Calculated properties

According to rev-vdW-DF2, CH3CH2OH* → CH3CH2O* + H* on Cp-precovered Mo(110) (2.3 Cp/nm²) (1.75 nm² cell) (remark: this method missed its lab check on clean surfaces' barriers; any barrier to entering the layer is left out) has a transition-state level on the energy profile, with the gas-phase reactant as zero of -0.48 eV.

According to optB88-vdW//rev-vdW-DF2, the reaction O2* → 2 O* on Rh(211) precovered with 1.7 (MeCp) per nm² (1.78 nm² cell) (remark: the same calculation in rev-vdW-DF2 missed its lab check on clean surfaces' barriers; the layer has a lower arrangement that the search missed; counts from the reactant's rearranged layer; the top may be too high, as its layer is in a higher form than the reactant's; any barrier to entering the layer is left out) has a transition-state level on the energy profile, with the gas-phase reactant as zero of -2.26 eV.

According to rev-vdW-DF2, the loss of one H atom from adsorbed CH3OH to the Ru(0001) surface, leaving CH2OH* and H*, at an oxygen precoverage of 5.9 atoms per nm² (1.02 nm² cell) (remark: this method missed its lab check on clean surfaces' barriers; the barrier may be too high, as the path starts above the reactants' lowest state; any barrier to entering the layer is left out) has a transition-state level on the energy profile, with the gas-phase reactant as zero of -0.01 eV.

According to r2SCAN+rVV10//rev-vdW-DF2, CH3OH(ad) → CH3O(ad) + H(ad) on EtCp/Ir(211) (EtCp precoverage 1.6 × 10¹⁴ cm⁻²) (1.82 nm² cell) (remark: the same calculation in rev-vdW-DF2 missed its lab check on clean surfaces' barriers; any barrier to entering the layer is left out) has a transition-state level on the energy profile, with the gas-phase reactant as zero of -0.49 eV.